Calculated properties

Compound; Space group; System; Functional; Remark; Result
aqueous-phase Ge–O bond-breaking reaction between HF and GeH₃-OH; -; associative attack at 1 molar etchant, with 3 more water molecules included explicitly; B3LYP-D4/C-PCM; this method missed its lab check; Gibbs energy change at 25 °C on going from the structure at the foot of the ωB97M-V barrier to the one at its top 61.5 kJ/mol
single gas-phase pair of neutral Sc and Ru atoms; -; lowest-lying state found, central collision (b = 0), energy in the centre-of-mass frame; scalar-relativistic PBE0; not checked against measurements; "classical turning point at 1000 eV 0.582 Å; classical turning point at 3000 eV 0.3997 Å"
SiH₃CH₃ on Si-terminated C54-TiSi₂(111); -; -; optB88-vdW//rev-vdW-DF2; the same calculation in rev-vdW-DF2 missed its lab check on binding energies; "harmonic-oscillator adsorption free energy at 10 Pa, 200 °C 0.71 eV; harmonic-oscillator adsorption free energy at 10 Pa, 300 °C 0.93 eV; harmonic-oscillator adsorption free energy at 10 Pa, 400 °C 1.15 eV"
gaseous HfCl(NEtMe); -; name: chloro(ethylmethylamido)hafnium; ωB97M-V//ωB97X-D3(BJ); "not checked against measurements; the spin-orbit correction may lower a closed shell slightly too much"; IE_ad (rearranged cation structure) 6.25 eV
an adlayer of NH2 on Ru(0001); -; 1.02 nm² cell; RPBE//rev-vdW-DF2; -; "E_f per adsorbate at 13.8 nm⁻² (average, referenced to NH₃(g) and H₂(g)) 0.62 eV; E_f per adsorbate at 15.7 nm⁻² (average, referenced to NH₃(g) and H₂(g)) 1.02 eV"
the aqueous reaction Si(OCH3)3(CH2CH2CH3) + H2O → Si(OH)(OCH3)2(CH2CH2CH3) + CH3OH; -; undissociated molecules at 1 mol/L in pure water, no explicit solvent; r2SCAN-D4/SMD//B3LYP-D4; checked against only a few measurements; free energy of reaction ΔGr (T = 25 °C) -9.8 kJ/mol
V_O near the a-HfO₂/a-In₃GaZn₂O₈ interface; -; 6.3 Å into the amorphous In3GaZn2O8 from interface 2, total charge +2, reaction: H in the O vacancy + H on a nearby anion → the vacancy + H2; HSE; "one path at one site in one model; an end point may not be fully relaxed; the end is hardly a minimum; the products have a lower arrangement; not checked against measurements"; "back-reaction barrier, Eb,rev 0.02 eV; ΔE_rxn 1.48 eV"
the gas-phase dissociation InMe → In + CH3; -; -; ωB97M-V//ωB97X-D3(BJ); not checked against measurements; BDE at 0 K 2.22 eV
monoclinic hafnia; -; Ru interstitial, charge +3, spin 1/2, about Ci symmetry, nucleus: O with 4 Hf at 2.15 to 2.71 Å and 1 Ru at 2.18 Å, 2.18 Å from the atom with the most spin, mean of 2 alike; HSE; -; "smallest-magnitude principal value of the ¹⁷O hyperfine tensor 0.42 MHz; ¹⁷O principal hyperfine coupling constant (middle by magnitude) 3.39 MHz; largest-magnitude principal value of the ¹⁷O hyperfine tensor -3.56 MHz; core spin-polarisation contribution to A_iso(¹⁷O) -0.46 MHz"
bare amorphous InGaZnO4; -; C atom (bonded to H and 2 C, and to Ga of the surface) of intact adsorbed MgCp2, coverage 0.86 per nm²; r2SCAN+rVV10; "one small patch, and a learned potential made the glass; partly dissociated, with a bond stretched by over 18%; at best metastable, as a reacted form is lower"; "length of the C–H bond 1.08 Å; lower end of the C–C bond-length range 1.42 Å; maximum bond distance r_max(C–C) 1.44 Å; adsorbate–surface C–Ga bond length 2.28 Å; height above the topmost non-hydrogen atom of the adsorbate-free surface 1.1 Å"
Si(100)-p(2×2) (clean, buckled dimers); -; "N atom (in C6H18N3Sn; bonded to 2 C and Sn, and to Si of the surface; one of 2 alike) of reacted Sn(NMe2)4 (split into C6H18N3Sn (on Si) and C2H6N (on Si)), adsorbed at an areal density of 0.85/nm²"; r2SCAN ΔSCF on r2SCAN+rVV10 geometries; "its lab check passed, but had no case like this; other products may be lower"; N 1s XPS peak position on a binding-energy scale zeroed at the adsorbate-free surface's vacuum level and calibrated with one measured line 404.34 eV
methylated amorphous SiO₂ with 2.8 Si-CH₃/nm² and 1.4 OH/nm² (model of SiOCH); -; inhibitor layer of acetic acid (bound by AcOH + OH* → C2H3O2* + H2O), 1.45 nm² of surface per supercell; HSE06-D3(BJ)//r2SCAN+rVV10; "r2SCAN+rVV10 missed its lab check on layers' densities and losses; another form might fill its gaps; one patch of a glass that a learned potential made; the slab may have a lower form"; "differential reaction energy per molecule between coverages of 0 and 0.7 nm⁻² 0.01 eV; differential reaction energy per molecule between coverages of 0.7 and 1.4 nm⁻² 0.81 eV"
native copper oxide modeled as Cu₂O(100) with 5.6 bridging OH nm⁻²; -; bis(tert-butylimido)bis(dimethylamido)molybdenum adsorbed, lateral cell area 1.43 nm², under 10 Pa of gas; transition-state theory on optB88-vdW//r2SCAN+rVV10; not checked against measurements; lg θeq for molecular adsorption at 250 °C, with no reactions considered -4.3
clean Mo(110) surface; -; C atom (bonded to H and 2 C, and to 2 Mo of the surface) of intact adsorbed hexafluoroacetylacetone (enol), adsorbed at an areal density of 0.89/nm²; r2SCAN+rVV10; -; "length of the C–H bond 1.09 Å; C–C bond length 1.47 Å; shortest C–Mo bond length to the surface 2.43 Å; longest C–Mo bond length to the surface 2.49 Å; height above the topmost non-hydrogen atom of the adsorbate-free surface 2.1 Å"
TiN(111) covered by a complete O layer continuing the N sublattice, with H on one third of the O atoms; -; reaction O-H* + Ru(tmm)(CO)3 → O-Ru(CO)3(tmm·H)* (Ru(tmm)(CO)3 = tricarbonyl(trimethylenemethane)ruthenium), 0.93 nm² of surface per supercell; r2SCAN+rVV10; "this method missed its lab check on barriers; a structure isn't fully relaxed; the saddle may be that of another motion"; "ETS − EIS, with the adsorbed state as initial state (IS) 1.58 eV; transition-state energy relative to the separated reactants 0.85 eV"
NiPdP; P6̄2m, No. 189; r²SCAN geometry; HSE; -; "Sharvin conductance per unit area through the (0001) plane 0.522 ×10¹⁵ S/m²; Sharvin conductance per unit area through the (101̄0) plane 0.509 ×10¹⁵ S/m²; Sharvin conductance per unit area through the (112̄0) plane 0.525 ×10¹⁵ S/m²; Sharvin conductance per unit area through the (101̄1) plane 0.527 ×10¹⁵ S/m²"
Pca2₁ ZrO₂ with 3.12% Sr on cation sites, compensated by vacancies on 1.56% of O sites; -; film orientation (001), biaxial strain 0%, alloy model: one Zr₃₁SrO₆₃ SQS, domain state: single, tensor axes: 1 = long axis, 3 = P direction from the fluorite reference; GGA-PBEsol; not checked against measurements; "C44 78 GPa; C55 76 GPa; C66 108 GPa"
Al in place of Hf at the 180° domain wall on (010) in polar orthorhombic (Pca21) Hf0.5Zr0.5O2; -; with the tetragonal pattern kept and the polar layers in register, cations ordered in planes that alternate along c, at +1% biaxial strain across the polar axis, charge -1, defect at (0, 0, 0) of the non-polar parent's cell, one defect per 53 Å² of wall, wall moving with oxygen staying in its cation tetrahedron; LDA on r2SCAN+rVV10 geometries; not checked against measurements; intrinsic domain-wall motion barrier (no defect) for the same wall area 0.138 eV
amorphous Al₂O₃ with 7.2 OH per nm², carrying the product of O-H* + WF₆ → O-WF₅* + HF; -; H2 adsorbed, 1.11 nm² of surface per supercell; ωB97M-V//r2SCAN+rVV10; "not checked against measurements; one patch of a glass that a learned potential made; the precursor's own reaction is doubtful; the slab has a lower form"; molecular ΔE_ads (negative for binding) -0.18 eV
P21/c Hf₀.₅Zr₀.₅O₂ co-doped with 12.5% La and 6.25% Ti on the cation sublattice, charge-compensated by vacancies on 3.12% of O sites; -; zero stress, one Hf₁₃Zr₁₃La₄Ti₂O₆₂ special quasirandom structure (SQS); r2SCAN+rVV10; -; "average effective coordination number of La 6.4; mean bond length of lanthanum atoms 2.391 Å; average effective coordination number of Hf 6.5; mean bond length of hafnium atoms 2.123 Å; average effective coordination number of Zr 6.4; mean bond length of zirconium atoms 2.138 Å"
vanadium and nitrogen co-doped monoclinic HfO₂ (P21/c) with cation-site and anion-site dopant fractions of 3.12% and 1.56% respectively; -; zero stress, one Hf₃₁VO₆₃N special quasirandom structure (SQS); HSE06 on r2SCAN+rVV10 geometries; not checked against measurements; "ΔE_HOMO relative to the polar Pca2_1 phase, aligned at the anions -0.08 eV; CBO with respect to the polar Pca21 phase, aligned at the anions 0.04 eV"
H₃O⁺-assisted cleavage of the Si–N bond of Si(NH₂)(OH)₂-NH₂ (a Si3N4 model cluster) by HF in water; -; reactants plus 3 explicit H2O, preformed etchant complex conc. 1 M, associative mechanism; ωB97M-V/C-PCM//B3LYP-D4; "this method missed its lab check; the change with temperature is unreliable; ωB97M-V's Si-N barriers are far below those from measured etch rates"; base-10 logarithm of the per-bond Eyring rate in s⁻¹ at 80 °C and a pre-associated etchant concentration of 1 mol L⁻¹ 6.0
the second intermediate in the aqueous cleavage of the Ge-Si bond of GeHF2-SiH3 (a cluster model of SiGe) by OH⁻; -; "3 further explicit waters, etchant at 1 mol/L, associative path; at this point: with the bond broken and a new group on the center"; ωB97M-V/SMD//B3LYP-D4; -; "IAO partial charge of the central Ge 1.61 e; intrinsic atomic orbital (IAO) charge of the departing silicon -0.23 e; Wiberg bond order (WBO) of the new germanium–oxygen bond 0.85"
β-Si3N4; P63/m; Si on N's site next to a vacancy of N, charge -3, spin 1/2, on the N site with 3 Si at a mean 1.74 Å and the N site with 3 Si at a mean 1.74 Å, about C1 symmetry, nucleus: Si with 3 N at 1.85 to 1.90 Å and 1 Si at 2.34 Å, with the most spin; r2SCAN on HSE06 geometries; the isotropic part lacks core polarization; "²⁹Si Fermi contact term -328 MHz; anisotropic HF interaction constant b for ²⁹Si (defined by A∥ = a + 2b) -18.0 MHz"